Simulation summary

Crystal; Case; Method; Remark; Result
shorted thin-film capacitor of wurtzite-structured Zn0.67Mg0.33O(0001) with Nb-terminated NbN(111) as top and bottom electrodes; 8 cation planes thick, ordered alloy with zigzag chains of the rarer cation, rock-salt NbN strained to fit the film, single domain, at the interface that the polarization points away from; r2SCAN+rVV10; "not checked against measurements; an interface reacted"; "interfacial O–Nb contact density (O in the film, Nb in the electrode) 18.4 per nm²; minimum d(O–Nb) across the interface (film O, electrode Nb) 2.03 Å; mean contact distance d(O_film–Nb_electrode) 2.07 Å; interfacial Zn–Nb contact density (Zn in the film, Nb in the electrode) 22.0 per nm²; minimum d(Zn–Nb) across the interface (film Zn, electrode Nb) 2.90 Å; mean contact distance d(Zn_film–Nb_electrode) 3.05 Å"
tetragonal-phase (P4mm) KNbO3(001) with NbO2-terminated SrNbO3(001) top and bottom contacts shorted together; 17 cation planes thick, ending in KO, cubic perovskite SrNbO3 strained to fit the film, abrupt single-domain model, polarity named as it started, at the interface that the polarization points away from; r2SCAN+rVV10; "not checked against measurements; the film lost most of its polarization as it relaxed"; "interfacial O–Nb contact density (O in the film, Nb in the electrode) 6.3 per nm²; minimum d(O–Nb) across the interface (film O, electrode Nb) 1.85 Å; mean contact distance d(O_film–Nb_electrode) 1.85 Å; interfacial K–O contact density (K in the film, O in the electrode) 25.4 per nm²; minimum d(K–O) across the interface (film K, electrode O) 3.02 Å; mean contact distance d(K_film–O_electrode) 3.02 Å"
a shorted capacitor of polar (Pca21) Hf0.5Zr0.5O2 (001) between NbN(001) electrodes; 8 cation planes thick, ordered alloy, rock-salt NbN strained to fit the film, abrupt single-domain model, polarization counted from cubic fluorite, at the interface that the polarization points away from; r2SCAN+rVV10; "not checked against measurements; the electrode is strained by up to 6.6%; the film became distorted at an interface; the film reconstructed here"; "interfacial O–Nb contact density (O in the film, Nb in the electrode) 9.5 per nm²; minimum d(O–Nb) across the interface (film O, electrode Nb) 2.06 Å; mean contact distance d(O_film–Nb_electrode) 2.10 Å; interfacial Zr–N contact density (Zr in the film, N in the electrode) 1.9 per nm²; minimum d(Zr–N) across the interface (film Zr, electrode N) 2.28 Å; mean contact distance d(Zr_film–N_electrode) 2.28 Å"
shorted thin-film capacitor of wurtzite-structured ZnO(0001) with Nb-terminated NbN(111) as top and bottom electrodes; 8 cation planes thick, rock-salt NbN strained to fit the film, single domain, at the interface that the polarization points toward; r2SCAN+rVV10; "not checked against measurements; an interface reacted; the film reconstructed here"; "interfacial O–Nb contact density (O in the film, Nb in the electrode) 33.3 per nm²; minimum d(O–Nb) across the interface (film O, electrode Nb) 2.18 Å; mean contact distance d(O_film–Nb_electrode) 2.19 Å"
(001)-oriented polar orthorhombic Hf0.5Zr0.5O2 (space group Pca2_1) between short-circuited (110)-oriented niobium electrodes; 8 cation planes thick, ordered alloy, bcc Nb strained to fit the film, abrupt single-domain model, polarization counted from cubic fluorite, at the interface that the polarization points away from; r2SCAN+rVV10; not checked against measurements; "interfacial O–Nb contact density (O in the film, Nb in the electrode) 22.7 per nm²; minimum d(O–Nb) across the interface (film O, electrode Nb) 2.11 Å; mean contact distance d(O_film–Nb_electrode) 2.24 Å; interfacial Zr–Nb contact density (Zr in the film, Nb in the electrode) 15.1 per nm²; minimum d(Zr–Nb) across the interface (film Zr, electrode Nb) 2.90 Å; mean contact distance d(Zr_film–Nb_electrode) 3.57 Å"